Calculated properties

crystal & symmetry & method & result \\
\hline
EuNiF5 & C2/c & r2SCAN+U & elastic tensor component C44 35.2 GPa; elastic tensor component C55 62.7 GPa; elastic tensor component C66 18.8 GPa; elastic tensor component C15 58.7 GPa; elastic tensor component C25 -28.2 GPa; elastic tensor component C35 -23.9 GPa \\
PtTa4Zr9 & P63/mmc & r2SCAN & dNN(Zr–Pt) 2.70 Å; Ta–Ta nearest-neighbor distance 2.80 Å; dNN(Zr–Ta) 2.97 Å \\